[HSE12+SOC] Ge5S2Se2Te (R3m), (11-20) surface, 7.8 Å film: IP = 5.28 eV
[r2SCAN] In5N3P2 (No. 160), (11-20)-oriented surface, slab thickness = 5.6 Å: IP = 5.19 eV
[PBEsol+D3(BJ)] SrBiO2Br (No. 11), (010)-oriented surface, slab thickness = 6.4 Å (remark: doubtful: the cell's symmetry or starting geometry may have kept it from a lower structure): IP = 5.27 eV
[r2SCAN+rVV10] Cs3F2Cl (P-3m1), (10-10) surface, 3.8 Å film: IP = 5.11 eV
[PBEsol] MgPb2SnSe4 (No. 12), (010)-oriented surface, slab thickness = 10.4 Å: IP = 4.34 eV
[HISS] Cd5OS4 (I-4m2), (100) surface, 8.1 Å film (remark: doubtful: the cells may differ in a second way, such as a distortion that only some of them made, so their differences needn't come from the stated change): IP = 6.70 eV
[HSE06+D3] tetragonal BiOBr (P4/nmm), sheet, 2 layers: IP = 7.87 eV; vs experiment: BiOBr (P4/nmm): ionisation energy 5.94 eV (as-prepared powder, UPS)
[HISS] RbAgO2 (No. 15), (100)-oriented surface, slab thickness = 9.8 Å: IP = 7.05 eV